{"formula": "α-cristobalite SiO2(101) with 4.9 single Si-OH groups per nm²", "case": "reaction O-Cu(acac)* + H2 → O-CuH* + Hacac (co-reactant's ligand exchange; following O-H* + Cu(acac)2 → O-Cu(acac)* + Hacac; the grafted Cu is bonded to one O of the surface), in-plane supercell area 1.63 nm²", "xc": "r2SCAN+rVV10", "bond distance of the new Cu-H bond in the product state [Å]": 1.50}